Rb3(B12H12)Br (R-3m) was studied in r2SCAN meta-GGA, where its average volume per atom equals 12 Å³/atom.

Ba3MgIrO6 (R-3c) was studied in r2SCAN meta-GGA, where its V_zz(Ba) equals 12.0 ×10²¹ V/m², its asymmetry parameter of the electric field gradient at Ba equals 0.20, its magnitude of the Ba quadrupole coupling constant equals 68.7 MHz, its maximum barium nuclear quadrupole resonance (NQR) frequency equals 34.5 MHz, its V_zz(Mg) equals -1.72 ×10²¹ V/m² and its asymmetry parameter of the electric field gradient at Mg equals 0.11.

Within r2SCAN meta-GGA, MnRhPdZn (F-43m) is found to have a maximum integrated spin magnetization within an atomic sphere of 4.00 μ_B.

Within r2SCAN meta-GGA, Mo3Cr (Fm-3m) is found to have a plasma frequency ω_p of 5.43 eV, a root-mean-square Fermi velocity of 5.87 ×10⁵ m/s, an electrical resistivity times electron MFP of 10.4 ×10⁻¹⁶ Ω m² and a spin polarization of the current of -13 %.

CaAgBi (P6_3/mmc) was studied in r2SCAN+rVV10, where its DOS at E_F equals 0.039 per eV per atom.

TlCaUCl6 (P-31c) was studied in r2SCAN+U, where its E_form equals -2.2 eV per atom.

Zr10Ga3Bi3 (P-62m) was studied in r2SCAN meta-GGA, where its bare conduction-electron plasma energy E_p equals 2.45 eV, its minimum unscreened ħω_p over polarizations equals 2.11 eV, its energy of the lowest plasmon mode equals 16.61 eV, its percentage of solar radiation absorbed by an opaque slab equals 47 %, its T_lum (film thickness 10 nm) equals 22 % and its hyperbolic window width equals 0.00 eV.

Ce6PuO12 (R-3) was studied in r2SCAN+U, where its DOS at E_F equals 1.36 per eV per atom.

Sr2Cu4AlGe3 (P-4m2) was studied in r2SCAN meta-GGA, where its average Bader volume of Sr equals 17.8 Å^3, its average Bader volume of Cu equals 17.5 Å^3, its average Bader volume of Al equals 12.7 Å^3 and its average Bader volume of Ge equals 21.8 Å^3.

Ti5Ta5Nb2 (P-1) was studied in r2SCAN meta-GGA, where its mean net atomic charge of Ti from Bader analysis equals 0.83 e, its mean net atomic charge of Ta from Bader analysis equals -0.69 e and its mean net atomic charge of Nb from Bader analysis equals -0.36 e.

CsIn2PuCl6 (P1) was studied in r2SCAN+rVV10, where its density of states effective mass for electrons equals 20 m0, its N_C (300 K) equals 2.2e+21 cm^-3, its energy of the next same-spin conduction band above the lowest conduction band equals 0.05 eV, its energy separation to the opposite-spin conduction band minimum equals 1.55 eV, its hole density-of-states effective mass equals 22 m0 and its N_v at 300 K equals 2.5e+21 cm^-3.

Li2PtSi3 (P6_3/mmc) was studied in r2SCAN meta-GGA, where its R at λ = 450 nm equals 55 %, its R at λ = 550 nm equals 54 %, its R at λ = 633 nm equals 54 % and its R at λ = 650 nm equals 55 %.

Within r2SCAN meta-GGA, NiAgIn2 (Imm2) is found to have an average volume per atom of 19 Å³/atom.

CdCrF5 (C2/c) was studied in HSE06 hybrid DFT, where its computed direct gap E_g^dir equals 5.17 eV.

Ca8CuAu2 (Cm) was studied in r2SCAN meta-GGA, where its Fermi-level density of states g(E_F) in the presence of SOC equals 0.77 per eV per atom.

Within r2SCAN meta-GGA, TiTaNbPd (F-43m) is found to have an imaginary part of the interband dielectric function at 3 eV of 19 and an imaginary part of the interband dielectric function at 5 eV of 11.